Calculated properties

Task: estimate the DFT-r2SCAN result for Re<sub>W</sub>–N<sub>Se</sub> in 2H-WSe<sub>2</sub> [P6<sub>3</sub>/mmc] (2H polytype, at the measured lattice, charge 0, Cs symmetry, local vibrational mode: the 2nd highest of 4).
Answer: mode kinetic energy fraction on the defect N 0.97, mode KE fraction on one W (2.01 Å from defect N) 0.02 and angle between the c axis and the displacement of the defect N atom 72 °

Q: What does DFT-r2SCAN give for Se<sub>P</sub>–P<sub>In</sub> in InP (charge +1, C3v symmetry, local vibrational mode: the 4th highest of 5, mostly of atoms other than the defect's P, in a phonon gap)?
A: The maximum single-atom fractional contribution to the kinetic energy of the mode among the 3 phosphorus atoms 2.27 Å from the defect's phosphorus atom is 0.30, the proportion of the mode's vibrational kinetic energy localised on one P neighbour 2.27 Å from the P of the defect (2nd highest of 3 such neighbours) is 0.30 and the 3rd largest fractional contribution to the kinetic energy of the mode among the 3 phosphorus atoms 2.27 Å from the defect's phosphorus atom is 0.28.